Relaxed structures from a DFT study of Ge on Al's site at the Sb core of the 30° Shockley partial in AlSb (F-43m)

They can include metastable forms and reference structures, such as a clean host or a free molecule. Learned potentials proposed many of the starting structures, and made any amorphous part.

The defect in the dipole's cell (Al287GeSb288, charge -3), relaxed in r2SCAN:
576
Lattice="23.3494 -21.4254 1.0394 22.1577 21.4254 -0.9375 0 0 17.4789" pbc="T T T"
Sb 13.614 10.241 -0.408
Al 16.152 11.125 -0.268
Al 31.314 11.204 -0.312
Sb 18.737 6.688 -0.226
Sb 26.323 6.685 -0.18
Al 21.262 7.57 -0.183
Al 28.836 7.586 -0.233
Sb 21.238 10.245 -0.19
Sb 28.81 10.261 -0.229
Al 23.763 11.137 -0.178
Sb 16.181 13.809 -0.234
Al 18.72 14.696 -0.15
Al 26.296 14.713 -0.157
Al 26.392 4.011 -0.126
Sb 23.772 13.812 -0.131
Sb 18.784 17.372 -0.052
Sb 26.338 17.386 -0.06
Al 21.324 18.279 -0.017
Al 29.27 -3.119 0.244
Al 14.108 -3.065 0.26
Sb 34.463 -3.911 0.412
Al 11.64 -6.576 0.539
Al 34.444 -6.618 0.519
Sb 11.582 -3.883 0.599
Sb 9.152 -7.562 0.675
Al 6.712 -3.144 0.823
Al 37.022 -3.065 0.913
Sb 6.918 -0.473 1.05
Al 4.419 0.446 1.084
Sb 44.852 -0.465 1.195
Al 42.369 0.451 1.25
Sb 4.628 3.127 1.341
Sb 37.186 -0.404 1.374
Al 7.197 3.993 1.43
Sb 7.249 6.68 1.51
Al 37.577 4.088 1.623
Sb 37.621 6.749 1.661
Al 9.806 7.524 1.691
Sb 12.43 2.972 1.798
Sb 35.069 3.267 1.812
Sb 14.901 6.642 1.849
Al 32.589 7.64 1.81
Sb 32.572 10.297 1.84
Al 12.344 11.161 1.753
Al 14.937 3.942 1.921
Sb 30.098 6.69 1.942
Al 17.431 7.55 1.944
Sb 17.426 10.234 1.929
Sb 20.085 3.115 2.042
Al 30.159 4.014 2.003
Sb 22.532 6.675 2.009
Al 25.051 7.564 2.006
Sb 25.019 10.236 2.003
Al 19.959 11.125 1.992
Al 27.536 11.131 1.966
Sb 19.978 13.804 2.037
Sb 27.526 13.797 2.017
Sb 32.74 -0.451 2.115
Ge 12.418 0.206 2.077
Sb 27.656 3.112 2.063
Al 22.6 4.001 2.066
Al 22.509 14.702 2.062
Al 25.092 18.289 2.146
Sb 17.772 -0.452 2.174
Sb 25.309 -0.459 2.203
Al 20.259 0.443 2.185
Al 27.815 0.438 2.171
Sb 22.561 17.377 2.16
Sb 20.392 -18.295 2.406
Al 22.918 -17.394 2.374
Sb 22.994 -14.716 2.45
Al 22.994 -6.688 2.438
Sb 15.375 -4.019 2.431
Sb 22.934 -4.015 2.354
Al 17.873 -3.121 2.356
Al 25.453 -3.13 2.366
Al 17.975 -13.799 2.509
Al 25.526 -13.826 2.463
Sb 17.981 -11.13 2.53
Sb 25.55 -11.148 2.484
Al 28.087 -10.272 2.536
Al 20.498 -10.245 2.481
Sb 20.475 -7.574 2.451
Sb 28.076 -7.59 2.496
Al 15.427 -6.684 2.519
Sb 30.565 -4.015 2.471
Al 33.089 -3.077 2.527
Al 12.938 -10.26 2.641
Sb 12.924 -7.603 2.64
Al 30.608 -6.695 2.576
Al 35.049 0.727 2.619
Sb 33.17 -11.195 2.683
Sb 35.715 -7.562 2.736
Al 7.88 -6.727 2.888
Al 10.356 -3.129 2.932
Al 38.262 -6.705 2.98
Sb 7.875 -4.077 2.999
Sb 38.319 -4.023 3.075
Al 40.882 -3.146 3.181
Sb 3.08 -0.451 3.231
Al 0.588 0.452 3.297
Sb 41.131 -0.475 3.417
Al 7.972 0.407 3.375
Al 38.64 0.401 3.515
Sb 8.438 3.068 3.63
Sb 10.342 -0.601 3.845
Sb 38.796 3.102 3.756
Al 11.062 3.822 3.912
Sb 11.066 6.557 3.898
Al 36.365 7.639 3.859
Al 33.868 4.193 4.008
Sb 33.829 6.832 4.002
Al 13.593 7.519 4.006
Sb 13.607 10.226 3.96
Sb 16.259 3.091 4.141
Sb 18.723 6.669 4.143
Al 28.832 7.571 4.134
Sb 28.796 10.237 4.139
Al 16.144 11.123 4.102
Al 31.308 11.142 4.054
Sb 16.17 13.812 4.139
Sb 31.427 3.114 4.174
Al 18.781 3.99 4.206
Al 26.385 3.999 4.242
Sb 26.319 6.672 4.188
Al 21.25 7.556 4.186
Sb 21.229 10.232 4.178
Al 23.754 11.125 4.192
Sb 23.758 13.799 4.238
Al 18.711 14.696 4.225
Al 26.279 14.699 4.217
Sb 13.944 -0.471 4.318
Al 16.446 0.416 4.315
Al 31.521 0.417 4.324
Sb 23.876 3.107 4.261
Sb 18.768 17.374 4.33
Sb 26.307 17.37 4.315
Sb 21.531 -0.454 4.382
Sb 29.025 -0.46 4.4
Al 24.033 0.435 4.376
Al 21.309 18.282 4.359
Al 21.655 -3.125 4.526
Sb 24.162 -18.293 4.552
Al 19.141 -17.398 4.607
Al 26.71 -17.399 4.569
Sb 26.785 -14.718 4.648
Al 21.735 -13.824 4.641
Sb 24.264 -7.583 4.633
Al 19.206 -6.683 4.634
Sb 19.147 -4.014 4.55
Sb 26.735 -4.028 4.575
Al 14.104 -3.142 4.619
Al 29.258 -3.124 4.621
Sb 19.214 -14.718 4.678
Al 29.336 -13.852 4.731
Sb 29.364 -11.16 4.736
Sb 21.755 -11.147 4.663
Al 24.28 -10.259 4.664
Al 16.719 -10.24 4.722
Sb 16.695 -7.575 4.697
Al 26.792 -6.703 4.665
Sb 14.205 -11.13 4.816
Al 31.906 -10.27 4.845
Sb 31.917 -7.569 4.785
Sb 34.479 -3.911 4.777
Al 11.686 -6.839 4.882
Al 34.449 -6.62 4.885
Sb 11.687 -4.219 4.926
Sb 9.139 -7.63 5.042
Al 6.659 -3.122 5.205
Al 35.105 0.726 5.233
Al 37.06 -3.1 5.263
Sb 6.653 -0.451 5.497
Al 4.219 0.473 5.489
Sb 44.82 -0.459 5.576
Al 42.322 0.446 5.648
Sb 37.412 -0.472 5.724
Sb 4.6 3.135 5.722
Al 7.191 3.965 5.821
Sb 7.242 6.658 5.891
Al 37.601 4.09 5.957
Sb 37.627 6.75 6.021
Sb 35.111 3.242 6.136
Al 9.801 7.506 6.052
Al 12.341 11.155 6.12
Sb 12.408 3.024 6.18
Sb 14.898 6.649 6.218
Al 32.582 7.64 6.218
Sb 32.57 10.292 6.233
Al 14.936 3.958 6.294
Al 30.149 4.014 6.341
Sb 30.091 6.688 6.313
Al 17.431 7.546 6.313
Sb 17.423 10.229 6.296
Al 27.532 11.119 6.336
Sb 20.078 3.109 6.41
Sb 27.648 3.11 6.433
Al 22.595 3.994 6.435
Sb 22.528 6.669 6.377
Al 25.047 7.557 6.373
Sb 25.014 10.229 6.372
Al 19.956 11.118 6.361
Sb 19.975 13.795 6.405
Sb 27.521 13.784 6.383
Al 22.503 14.694 6.433
Sb 17.736 -0.458 6.531
Sb 32.956 -0.392 6.468
Al 20.236 0.436 6.541
Sb 22.549 17.368 6.529
Al 25.073 18.281 6.52
Sb 25.28 -0.464 6.586
Al 12.728 0.37 6.553
Al 27.775 0.436 6.568
Al 22.907 -17.395 6.748
Sb 22.929 -4.019 6.726
Al 17.875 -3.125 6.729
Al 25.446 -3.134 6.738
Sb 20.378 -18.297 6.78
Sb 22.989 -14.716 6.821
Al 25.523 -13.828 6.835
Sb 20.472 -7.575 6.822
Al 22.991 -6.691 6.809
Sb 15.38 -4.028 6.807
Sb 30.59 -3.994 6.836
Sb 10.322 -0.739 6.752
Al 17.979 -13.797 6.875
Sb 17.98 -11.129 6.899
Sb 25.551 -11.147 6.854
Al 28.089 -10.268 6.909
Al 20.497 -10.246 6.851
Sb 28.085 -7.583 6.866
Al 15.429 -6.697 6.889
Al 30.62 -6.68 6.942
Al 33.12 -3.043 6.885
Al 12.951 -10.308 7.04
Sb 33.168 -11.209 7.05
Sb 12.949 -7.666 7.055
Sb 35.709 -7.566 7.108
Al 10.422 -3.35 7.118
Al 7.875 -6.743 7.247
Sb 7.875 -4.092 7.344
Al 38.254 -6.704 7.36
Sb 38.299 -4.019 7.471
Al 40.858 -3.135 7.562
Sb 3.003 -0.464 7.648
Al 8.076 0.369 7.678
Al 0.543 0.459 7.688
Sb 41.039 -0.455 7.827
Al 38.539 0.482 7.968
Sb 8.488 3.035 8.006
Sb 38.775 3.159 8.143
Al 36.373 7.602 8.238
Al 11.077 3.868 8.32
Sb 11.07 6.586 8.275
Sb 13.609 10.233 8.33
Al 33.865 4.064 8.353
Sb 33.855 6.732 8.363
Al 13.6 7.53 8.381
Al 31.303 11.17 8.426
Sb 16.264 3.099 8.513
Sb 31.391 3.136 8.534
Sb 18.726 6.674 8.513
Al 28.829 7.569 8.507
Sb 21.231 10.235 8.549
Sb 28.799 10.239 8.51
Al 16.148 11.119 8.471
Sb 16.176 13.804 8.505
Al 31.606 0.474 8.612
Sb 23.876 3.107 8.631
Al 18.785 3.995 8.576
Al 26.387 4.002 8.613
Sb 26.315 6.674 8.559
Al 21.253 7.559 8.556
Al 23.756 11.128 8.562
Sb 23.762 13.803 8.608
Al 18.714 14.692 8.591
Al 26.285 14.705 8.583
Sb 21.508 -0.455 8.747
Sb 29.102 -0.453 8.733
Al 16.485 0.426 8.713
Al 24.01 0.434 8.75
Sb 18.773 17.368 8.689
Sb 26.325 17.376 8.674
Al 21.309 18.277 8.729
Sb 14.008 -0.48 8.774
Sb 24.154 -18.29 8.926
Sb 19.143 -4.017 8.924
Sb 26.743 -4.02 8.942
Al 21.65 -3.126 8.898
Al 19.138 -17.389 8.984
Al 26.702 -17.393 8.951
Sb 26.782 -14.714 9.024
Al 21.733 -13.821 9.013
Sb 21.754 -11.143 9.034
Al 24.281 -10.257 9.034
Sb 24.267 -7.58 9.001
Al 19.203 -6.688 9.007
Al 26.796 -6.698 9.033
Al 14.111 -3.149 8.994
Al 29.27 -3.121 8.983
Sb 19.21 -14.711 9.051
Al 29.336 -13.858 9.107
Sb 29.364 -11.166 9.107
Al 16.716 -10.25 9.096
Sb 16.692 -7.581 9.073
Sb 14.211 -11.167 9.212
Al 31.904 -10.274 9.21
Sb 31.913 -7.572 9.154
Al 11.683 -6.786 9.244
Sb 34.462 -3.912 9.152
Al 34.443 -6.62 9.257
Sb 11.67 -4.154 9.293
Sb 9.143 -7.605 9.41
Al 6.687 -3.123 9.571
Al 37.022 -3.065 9.653
Al 4.3 0.451 9.821
Sb 6.768 -0.456 9.851
Sb 44.817 -0.468 9.957
Al 42.344 0.452 10
Sb 37.191 -0.404 10.115
Sb 4.618 3.123 10.085
Al 7.216 3.935 10.196
Sb 7.252 6.639 10.257
Al 37.576 4.089 10.371
Sb 37.619 6.751 10.419
Al 9.8 7.519 10.43
Al 12.342 11.16 10.49
Sb 10.279 -0.636 10.623
Sb 12.432 3.029 10.559
Sb 35.069 3.266 10.556
Sb 14.908 6.662 10.591
Al 32.589 7.636 10.551
Sb 32.573 10.292 10.583
Al 14.948 3.973 10.669
Al 30.16 4.012 10.743
Sb 22.532 6.674 10.747
Sb 30.098 6.687 10.683
Al 17.439 7.556 10.685
Al 25.051 7.565 10.745
Sb 17.429 10.238 10.668
Sb 25.021 10.237 10.741
Al 19.961 11.127 10.732
Al 27.539 11.135 10.703
Sb 27.537 13.801 10.749
Sb 20.083 3.114 10.78
Sb 27.656 3.111 10.802
Al 22.599 4 10.804
Sb 19.978 13.805 10.777
Al 22.508 14.701 10.802
Sb 17.755 -0.454 10.922
Sb 25.313 -0.46 10.932
Sb 32.742 -0.451 10.855
Al 12.672 0.356 10.941
Al 20.248 0.442 10.921
Al 27.818 0.437 10.906
Sb 22.559 17.375 10.899
Al 25.089 18.287 10.881
Sb 20.383 -18.294 11.149
Al 22.908 -17.39 11.12
Sb 22.932 -4.016 11.095
Al 17.873 -3.124 11.102
Al 25.451 -3.131 11.105
Sb 22.988 -14.713 11.192
Al 25.521 -13.824 11.208
Sb 25.548 -11.146 11.224
Al 20.496 -10.246 11.223
Sb 20.473 -7.574 11.195
Sb 28.076 -7.59 11.235
Al 22.992 -6.69 11.178
Sb 15.377 -4.025 11.188
Sb 30.566 -4.016 11.21
Al 17.974 -13.798 11.253
Sb 17.978 -11.129 11.275
Al 28.086 -10.271 11.277
Al 15.426 -6.692 11.263
Al 30.608 -6.696 11.313
Al 33.089 -3.077 11.267
Sb 33.167 -11.199 11.421
Al 12.945 -10.28 11.408
Sb 12.935 -7.631 11.423
Al 10.405 -3.128 11.442
Al 35.052 0.726 11.361
Sb 35.713 -7.563 11.475
Al 7.892 -6.713 11.62
Al 38.261 -6.705 11.72
Sb 7.909 -4.063 11.715
Sb 38.317 -4.024 11.816
Al 40.88 -3.146 11.925
Sb 3.042 -0.456 11.992
Al 8.289 0.333 12.061
Al 0.563 0.455 12.055
Sb 41.127 -0.477 12.173
Al 38.637 0.398 12.265
Sb 8.516 3.03 12.387
Sb 38.796 3.099 12.502
Sb 11.08 6.602 12.644
Al 36.362 7.654 12.619
Al 11.089 3.887 12.687
Sb 33.829 6.836 12.746
Sb 13.614 10.245 12.7
Al 33.868 4.197 12.75
Al 13.608 7.544 12.752
Al 16.151 11.134 12.842
Al 31.315 11.165 12.791
Sb 16.273 3.109 12.884
Sb 31.428 3.116 12.916
Al 18.793 4 12.948
Sb 18.733 6.678 12.884
Sb 26.325 6.679 12.927
Al 21.259 7.564 12.926
Al 28.837 7.583 12.873
Sb 21.237 10.24 12.918
Sb 28.804 10.252 12.877
Al 23.762 11.134 12.931
Sb 16.175 13.82 12.879
Al 26.294 14.711 12.949
Sb 23.881 3.111 12.998
Al 26.389 4.005 12.98
Sb 23.771 13.808 12.975
Al 18.717 14.7 12.965
Sb 26.336 17.381 13.04
Sb 13.993 -0.465 13.138
Sb 21.551 -0.452 13.104
Sb 29.025 -0.459 13.137
Al 16.473 0.435 13.086
Al 24.048 0.439 13.105
Al 31.521 0.418 13.063
Sb 18.776 17.378 13.071
Al 21.318 18.283 13.101
Sb 24.161 -18.291 13.292
Al 26.711 -17.398 13.311
Sb 19.144 -4.012 13.297
Sb 26.735 -4.025 13.314
Al 21.654 -3.123 13.266
Al 19.138 -17.397 13.351
Sb 19.214 -14.718 13.421
Sb 26.786 -14.717 13.389
Al 21.734 -13.823 13.385
Sb 21.755 -11.146 13.405
Al 24.28 -10.258 13.406
Sb 16.69 -7.57 13.448
Sb 24.264 -7.582 13.373
Al 19.203 -6.681 13.377
Al 26.792 -6.7 13.404
Al 14.102 -3.128 13.37
Al 29.258 -3.123 13.359
Al 29.339 -13.857 13.465
Sb 29.365 -11.164 13.472
Al 16.716 -10.234 13.468
Sb 31.917 -7.569 13.523
Sb 34.478 -3.912 13.517
Sb 14.199 -11.11 13.596
Al 31.905 -10.269 13.582
Al 11.668 -6.708 13.604
Al 34.449 -6.62 13.625
Sb 11.63 -4.063 13.623
Sb 9.153 -7.604 13.775
Al 6.697 -3.117 13.932
Al 37.058 -3.102 14.004
Al 35.102 0.726 13.976
Sb 6.807 -0.445 14.168
Al 4.337 0.457 14.167
Sb 44.83 -0.46 14.342
Al 42.33 0.446 14.403
Sb 4.629 3.13 14.447
Sb 37.406 -0.474 14.47
Al 7.219 3.963 14.542
Sb 7.253 6.66 14.619
Al 37.6 4.089 14.7
Sb 37.63 6.749 14.765
Al 9.805 7.525 14.798
Sb 12.443 3.049 14.925
Sb 35.11 3.242 14.877
Al 12.344 11.163 14.862
Al 14.957 3.987 15.038
Sb 14.914 6.674 14.96
Al 32.585 7.66 14.959
Sb 17.434 10.244 15.035
Sb 32.571 10.317 14.974
Sb 10.304 -0.563 15.097
Al 30.151 4.024 15.081
Sb 22.538 6.68 15.117
Sb 30.095 6.701 15.053
Al 17.445 7.564 15.053
Al 25.057 7.57 15.112
Sb 25.026 10.243 15.111
Al 19.967 11.13 15.1
Al 27.544 11.141 15.075
Sb 19.988 13.806 15.143
Sb 27.54 13.808 15.12
Sb 32.952 -0.391 15.209
Sb 20.094 3.118 15.15
Sb 27.651 3.116 15.172
Al 22.607 4.005 15.174
Al 22.518 14.704 15.17
Al 25.108 18.291 15.249
Sb 25.284 -0.46 15.323
Sb 17.807 -0.449 15.258
Al 12.722 0.383 15.326
Al 20.288 0.446 15.27
Al 27.778 0.441 15.306
Sb 22.576 17.378 15.265
Sb 20.382 -18.297 15.521
Al 22.911 -17.396 15.488
Al 22.992 -6.688 15.548
Sb 22.931 -4.016 15.465
Al 17.865 -3.116 15.471
Al 25.448 -3.131 15.477
Sb 22.992 -14.717 15.562
Al 17.98 -13.794 15.616
Al 25.526 -13.827 15.575
Sb 17.982 -11.127 15.64
Sb 25.553 -11.146 15.593
Al 28.09 -10.264 15.643
Al 20.499 -10.244 15.592
Sb 20.474 -7.573 15.562
Sb 28.086 -7.58 15.603
Al 15.418 -6.674 15.635
Sb 15.363 -4.013 15.563
Sb 30.589 -3.993 15.575
Al 33.119 -3.043 15.625
Al 30.62 -6.679 15.682
Sb 33.169 -11.195 15.791
Al 12.926 -10.206 15.792
Sb 35.711 -7.56 15.848
Sb 12.897 -7.535 15.817
Al 10.396 -3.074 15.816
Al 7.896 -6.708 15.981
Al 38.257 -6.701 16.101
Sb 7.918 -4.058 16.074
Sb 38.302 -4.017 16.211
Al 40.863 -3.135 16.302
Sb 3.12 -0.453 16.366
Al 8.231 0.409 16.356
Al 0.628 0.451 16.421
Sb 41.04 -0.457 16.572
Al 38.54 0.479 16.71
Sb 8.494 3.079 16.748
Sb 38.779 3.154 16.88
Sb 11.078 6.6 17.015
Al 36.367 7.621 16.967
Al 11.088 3.883 17.052
Al 33.864 4.069 17.091
Sb 33.854 6.739 17.1
Al 13.607 7.539 17.122
Sb 16.289 3.119 17.248
Sb 31.39 3.14 17.273
Al 18.802 4.012 17.315
Al 16.564 0.455 17.421
Al 31.603 0.476 17.352
Sb 23.883 3.113 17.372
Sb 21.525 -0.45 17.491
Sb 29.098 -0.451 17.475
Sb 14.119 -0.423 17.451
Al 24.023 0.439 17.493
Al 21.652 -3.122 17.636
Sb 24.172 -18.292 17.658
Al 19.142 -17.391 17.723
Al 26.719 -17.401 17.674
Sb 24.269 -7.579 17.74
Al 19.202 -6.684 17.744
Sb 19.145 -4.014 17.659
Sb 26.744 -4.019 17.681
Sb 19.214 -14.712 17.789
Sb 26.79 -14.719 17.759
Al 21.736 -13.821 17.752
Al 29.339 -13.847 17.829
Sb 29.364 -11.157 17.84
Sb 21.758 -11.144 17.773
Al 24.284 -10.256 17.773
Al 16.715 -10.243 17.833
Sb 16.69 -7.576 17.808
Al 26.798 -6.697 17.772
Sb 14.203 -11.142 17.929
Sb 31.914 -7.568 17.895
Al 31.905 -10.268 17.952
